Simulation summary

Sc3SnO (space group Pm-3m), neutral Sn vacancy, 35-atom cell
functional: HSEsol
density of states within about 0.4 eV of the Fermi level: 0.666 states/eV per atom

Mg6SSe5 (space group C2/m), (010) surface, 5.7 Å film
functional: SCAN
ionization energy: 4.78 eV

LaZn2GaGe (space group Cmme, No. 67), Ge-site Al, on 1 of 6 sublattice sites
functional: HSE06
substitution energy: 0.38 eV

La2CoRhO6 (space group R-3, No. 148)
functional: r2SCAN+rVV10
largest spin moment on one atom: 2.804 μB

YbAl2Ge2 (space group P-3m1), neutral Al interstitial, 30-atom cell
functional: PBEsol
remark: doubtful
density of states within about 0.4 eV of the Fermi level: 1.470 states/eV per atom

Sr2SeBr2 (space group R-3m, No. 166), 2D form, 3L
functional: PBEsol+D3(BJ)+SOC
electron affinity: 3.31 eV

Nb2Mo5W (space group Immm)
functional: MACE-MPA-0 (machine-learned potential)
shear modulus (Hill average): 107.6 GPa
Young's modulus (Hill average): 287.8 GPa
highest zone-centre vibration of the computed cell: 262.2 cm⁻¹
energy of mixing from NbMo3 and NbW3 in the Immm structure: 1.999 meV/atom
Poisson's ratio (Hill average): 0.337
longitudinal speed of sound in a polycrystal: 6.369 km/s

LaYMn4Si4 (space group P4/mmm, No. 123), neutral antisite Mn on the Si sublattice (5-fold site), 30-atom supercell, elemental reference states
functional: r2SCAN
remark: doubtful
defect formation energy: 2.11 eV

Al5P4As (space group Cm, No. 8)
functional: LDA
calculated smallest direct gap: 1.701 eV

Hf2MoPtSi2 (space group Pmn2_1, No. 31), Hf-site Zr (9-fold site), on 1 of 8 sublattice sites
functional: PET-OMat-S (machine-learned potential)
substitution energy: -0.13 eV

Pt12Ni3Cu (space group P4/mmm, No. 123)
functional: MACE-MPA-0 (machine-learned potential)
energy of formation: -0.07 eV/atom

TiTe2 (space group P6_3mc, No. 186), neutral Te vacancy (site 2 of 2), 24-atom host supercell
functional: optPBE-vdW
density of states within about 0.4 eV of the Fermi level: 0.730 states/eV per atom